Simulation summary

According to DFT (r2SCAN), the (101) face of tetragonal WSi (P4/nmm) has a work function φ of 4.83 eV.

At the DFT (r2SCAN) level, hexagonal GaCoZr (P-62m) shows an atomic volume of 15.5 A^3/atom.

According to r2SCAN+rVV10, triclinic CaI4 (P-1) has an atomic volume of 39.8 A^3/atom.

According to r2SCAN+U, Ca3CoNb2O9 (P21/c) has an E_form of -3.06 eV/atom.

According to AFQMC on cohesion (against r2SCAN), AlSb has an AFQMC correction to E_coh of 0.15 eV/atom.

At the DFT (r2SCAN) level, the (20-3) surface of CaW3O9 (P21/m) shows a work function φ of 3.80 eV.

According to r2SCAN+U, tetragonal CrSrF4 (I4/mcm) has an average discharge voltage to a 1.5 V cutoff vs. Li metal of 2.25 V, a capacity for lithium uptake on discharge to 1.5 V of 249 mAh/g and a volume change on Li uptake down to 1.5 V of 6 %.

According to DFT (r2SCAN), tetragonal Al4Co5Mn (P4/mmm) has an incompressibility of 183 GPa.

At the G0W0 with the Bethe-Salpeter equation (from r2SCAN) level, triclinic Al2BaSiS6 (P1) (remark: estimated for the indirect exciton, with the direct one at 4.47 eV) shows a computed optical gap E_opt from G_0W_0 plus the Bethe-Salpeter equation of 4.36 eV.

According to r2SCAN+rVV10, the (11-21) face of HP-Bi2O3 (P31c) has a surface energy per unit area of 0.69 J/m2.

According to DFT (r2SCAN), the (11-23) face of rhombohedral Ga2CuLi6 (R-3m) has a work function φ of 3.00 eV.

According to DFT (r2SCAN), monoclinic AlNaP (C2/m) has an E_form of -0.59 eV/atom.

At the DFT (r2SCAN) level, monoclinic CdSiAsP (Cc) shows an electronic part of the relative permittivity at the r²SCAN level of 10.44.

According to the RPA on formation and cohesion (on r2SCAN's orbitals), Cu2MgSiS4 (Pmn21) has a RPA cohesive energy of 3.80 eV/atom and a RPA energy of formation ΔE_f of -0.889 eV/atom.

At the r2SCAN+DMFT at 600 K with a fixed double counting, paramagnetic level, FeNbTe2 (P21/c) shows a charge gap of the paramagnetic DMFT solution of 0.0 eV, a maximum DMFT instantaneous local moment √⟨m_z²⟩ of 2.12 Bohr magnetons and a long-time local moment from DMFT of 1.29 Bohr magnetons.

According to PBEsol+DMFT at 600 K, orthorhombic MnMgN2 (Pnma) has a proportion of states on the magnetic ions at the poorer edge of the DMFT band gap, defined as 0 if the gap is absent or set by a broad band of 0.00 % and an average long-lived magnetic moment of the Mn atoms from DMFT of 2.79 Bohr magnetons.